Simulation summary

compound & symmetry & case & functional & remark & result \\
\hline
an isolated pair of neutral Na and Tc atoms & - & lowest electronic state found, classical scattering by the repulsive part of the potential, Na striking Tc at rest, by laboratory energy & scalar-relativistic r2SCAN & not checked against measurements & −(1/N)(dE/dx)_n at E = 123 eV 130 eV Å²; −(1/N)(dE/dx)_n at E = 370 eV 221 eV Å²; −(1/N)(dE/dx)_n at E = 1235 eV 365 eV Å²; −(1/N)(dE/dx)_n at E = 3704 eV 516 eV Å² \\
AlHBr$_{2}$* → AlBr$_{2}$* + H* on Mo(110) & - & - & rev-vdW-DF2 & this method missed its lab check & energy barrier for the surface reaction from the adsorbed initial state 0.10 eV; transition-state level on the energy profile, with the gas-phase reactant as zero -2.82 eV \\
dimerized Si(100) slab (2×1 reconstruction, one terminal H per dimer atom) & - & band of the bend of CH bonded to two C and Ru (mixed with the C-C stretch of CH bonded to two C and Ru; the 4th highest in wavenumber of 6 such; 2 modes per cell) at the reacting site after the step Si-H* + RuCp2 → Si-Ru(C5H5)* + CpH, in-plane cell area of 1.2 nm² & rev-vdW-DF2 & the product may have lower forms & intensity-weighted band center in the harmonic approximation 982 cm^-1 \\
perovskite modification of LaScO$_{3}$ & - & (001) epitaxial film at a biaxial misfit strain of +2%, P21/m phase, pseudocubic axes chosen so that a ≤ b & DFT (LDA) & the same calculation in PBEsol on the r2SCAN+rVV10 structure missed its lab check & high-frequency dielectric constant along a 5.14; relative permittivity at optical frequencies for E ∥ b 4.97; ε$_{∞}$ along c 5.14 \\
4H-SiC & - & C$_\text{i}$ center, 4H polytype, charge +1, spin 1/2, about C1 symmetry, nucleus: Si with 4 C at 1.82 to 1.87 Å, 1.82 Å from the atom with the most spin & DFT-HSE06 & the isotropic part lacks core polarization & ²⁹Si HFC A$_{xx}$ (principal value of smallest magnitude) -22.0 MHz; median-magnitude eigenvalue of A(²⁹Si) -22.5 MHz; ²⁹Si principal hyperfine coupling constant of largest magnitude -33.3 MHz \\
SiF(CH$_{3}$)$_{2}$* fragmentation step giving SiFCH$_{3}$* + CH$_{3}$* on an Ru(0001) slab & - & - & r2SCAN+rVV10//rev-vdW-DF2 & the same calculation in rev-vdW-DF2 missed its lab check & energy barrier for the surface reaction from the adsorbed initial state 0.23 eV \\
amorphous SiO2 with 4.1 OH per nm² & - & O atom (in a molecule with no bond to the surface; bonded to C and Hf; accepting an H bond from O) of intact adsorbed Hf(MeCp)2Me(OMe), coverage 0.69 per nm² & PBEsol ΔSCF on r2SCAN+rVV10 geometries & not checked against measurements; one small patch, and a learned potential made the glass; the surface is metastable, as it has a lower form & core-level O 1s binding-energy shift (relative to O bonded to C and Hf in gaseous Hf(MeCp)2Me(OMe)) 0.62 eV \\
β-Si3N4(0001) with 6.0 OH and 6.0 NH per nm² & - & ordered monolayer of the silanetriol C4H12O3Si (O-H* + R-Si(OH)3 → O-Si(OH)2R* + H2O, R = butyl), 2 molecules per nm², 1 per cell & rev-vdW-DF2 & not checked against measurements; the silanes aren't cross-linked & energy change per molecule on reaction of the gas with the uncoated surface (negative if energy is released) -0.90 eV; areal reaction energy ΔE/A (uncoated surface and gas as reference, ΔE < 0 favorable) -1.8 eV/nm² \\
H-covered Si(001)-2×1, with one Ge atom just under the site & - & reaction H* + H* → H2(g) (recombinative desorption) at the two atoms of one dimer (Si-H and Si-H), 2.36 nm² cell & transition-state theory on HSE06-D3(BJ)//r2SCAN+rVV10 & r2SCAN+rVV10 missed its lab check on barriers & log10 k (k in s⁻¹) at 400 °C -5.9; log10 k (k in s⁻¹) at 600 °C -1.4; log10 k (k in s⁻¹) at 800 °C 1.3; log10 k (k in s⁻¹) at 1000 °C 3.3 \\
gaseous CdMe & - & name: methylcadmium & ωB97M-V without VV10//ωB97X-D3(BJ) & not checked against measurements & rotationally averaged electronic polarisability in the static limit 10.1 Å^3 \\
InGaZnO$_{4}$ in the amorphous phase & - & O atom (neighbours Zn at 1.89 Å (which has 4 O), Ga at 1.97 Å (4 O), In at 2.37 Å (6 O), In at 2.37 Å (6 O); 1.89 Å from the defect) at an O vacancy (charge 0; the missing O was bonded to 1 In and 2 Ga; nearest metals Ga at 1.6 Å, Ga at 1.8 Å, In at 2.3 Å, Zn at 2.9 Å and Zn at 3.0 Å) & r2SCAN with a full core hole & such values missed their lab check; a learned potential made the glass & change in oxygen K-edge X-ray absorption onset energy from that of the same atom without the defect -0.45 eV; change in oxygen K-edge X-ray absorption centroid energy from that of the same atom without the defect -0.17 eV \\
elementary step Al(CH$_{3}$)$_{2}$ClI* → Al(CH$_{3}$)$_{2}$Cl* + I* on the Al-terminated (110) surface of γ-TiAl & - & - & RPBE//rev-vdW-DF2 & - & energy barrier for the surface reaction from the adsorbed initial state 0.74 eV \\
Co adatom on a free-standing 1T-SnS$_{2}$ monolayer containing a single top-layer S vacancy & - & - & rev-vdW-DF2 on r2SCAN+rVV10 geometries & the same calculation in r2SCAN+rVV10 missed its lab check & adsorption energy at the most stable site, relative to the isolated atom (positive = bound) 5.23 eV; E$_{TS}$ − E$_{free}$ atom for penetration through the sheet -2.73 eV; energy of the most strongly bound site measured from the adatom state on the pristine sheet -0.75 eV; energy at the top of the pass-through path measured from the adatom state on the pristine monolayer 1.76 eV \\
formation of CH$_{2}$* and OH* from CH$_{2}$OH* on CoSi$_{2}$(111) & - & - & non-spin-polarized r2SCAN+rVV10//rev-vdW-DF2 in VASP & the same calculation in rev-vdW-DF2 missed its lab check; these minima needn't be the lowest & E$_{a}$ (forward, from the last local minimum before the TS) 0.064 eV; reverse barrier from the local minimum just after the transition state 1.531 eV \\
initially bare Al(111), after adsorbing 7.3 Br per nm² & - & 0.83 nm² cell & r2SCAN+rVV10 & a rebuilt layer, which a real surface needn't reach; from a provisional projection & avg. ICOHP (Al–Al back bonds, intact), before modification, surface Al binding 1 added Br -1.95 eV; mean ICOHP of remaining aluminum–aluminum back bonds after the modification at surface Al attached to 1 added Br -1.91 eV \\
isolated Cu adatom on Cu(100) with 0.25 ML of Ti substituted into the surface layer & - & - & DFT-PBEsol & the added element's arrangement is assumed & distance to the closest Cu atom at the energetically most favorable site 2.36 Å; height above the topmost atom of the clean surface at the most stable adsorption site 1.37 Å; atoms-in-molecules (AIM) charge at the lowest-energy site -0.22 e; Hirshfeld spin moment (absolute value) of the adsorbed atom at its global-minimum adsorption site 0.02 Bohr magnetons \\
amorphous indium gallium zinc oxide with an atomic ratio of In:Ga:Zn = 2:1:1 & - & In atom (bonded to 6 O at 2.08 to 2.38 Å), undefected host, quenched structure no. 1 & DFT-r2SCAN & such values missed their lab check, which had only other elements; a learned potential made the glass & QCC C_Q for In-115 207 MHz; EFG tensor asymmetry 0.56 \\
hydroxylated h-La$_{2}$O$_{3}$(0001) slab carrying 10.0 OH groups per nm² & - & band of the O-H stretch of OH bonded to two La (mixed with the O-H stretch of OH bonded to three La; one mode per cell), in-plane cell area of 1.2 nm² & r2SCAN+rVV10 & such values missed their lab check in r2SCAN+rVV10; one of several forms of this termination & harmonic wavenumber 3797 cm^-1; anharmonic vibrational frequency in the Morse approximation 3609 cm^-1; harmonic freq. (deuterated, H → D) 2763 cm^-1 \\
reaction C2* → 2 C* on Si-terminated C49-TiSi2(021) (axes a < c < b) & - & - & rev-vdW-DF2 & this method missed its lab check & energy barrier for the surface reaction from the adsorbed initial state 0.88 eV \\
O vacancy in the vicinity of the a-InGaZnO$_{4}$/a-HfO$_{2}$ interface & - & 2.6 Å into the amorphous InGaZnO4 from interface 2, total charge +2, reaction: H in the O vacancy + H on a nearby anion → the vacancy + H2 & HISS & one path at one site in one model; the H2 is bound to the site; a doubtful saddle; no saddle lies above both ends; not checked against measurements & forward reaction barrier 1.75 eV \\
an isolated pair of neutral B and Kr atoms & - & lowest electronic state found, spin-unrestricted & scalar-relativistic r2SCAN & - & net number of unpaired spins at a separation of 1.5 Å 1; net number of unpaired spins at a separation of 1.6 Å 1; net number of unpaired spins at a separation of 1.8 Å 1; net number of unpaired spins at a separation of 2 Å 1; net number of unpaired spins at a separation of 2.2 Å 1; net number of unpaired spins at a separation of 2.4 Å 1 \\
gaseous Si(CF3)F & - & name: fluoro(trifluoromethyl)silicon & PBE0-D3(BJ)//ωB97X-D3(BJ) & not checked against measurements & ionisation energy (vertical) 10.11 eV; adiabatic IE 9.52 eV; vertical electron affinity 1.33 eV; negative-ion vertical detachment energy 1.69 eV \\
the reaction SiH(CH3)2* → SiHCH3* + CH3* on Ir(111) & - & - & optB88-vdW//rev-vdW-DF2 & the same calculation in rev-vdW-DF2 missed its lab check; the path may rise further; only an estimate, as no saddle converged; a reactant or product has no intact minimum; further bonds break past the saddle & energy barrier for the surface reaction from the adsorbed initial state 0.11 eV \\
wurtzite GaN & P63mc & interstitial Au, in its lowest form at each charge & DFT-HSE06 & not checked against measurements & ΔE$_{f}$ (q = +2, E$_{F}$ = E$_{VBM}$) at a hydrostatic volume change ΔV/V$_{0}$ = -1.5% 468 meV; ΔE$_{f}$ (q = +2, E$_{F}$ = E$_{VBM}$) at a hydrostatic volume change ΔV/V$_{0}$ = +1.5% -453 meV; ΔE$_{form}$ (+2% biaxial strain, (001) plane, q = +2, E$_{F}$ at VBM) -814 meV; E$_{form}$(ε = +1%) − E$_{form}$(ε = 0), uniaxial σ ∥ [100], q = +2, E$_{F}$ = E$_{V}$, lowest-energy orientation -133 meV \\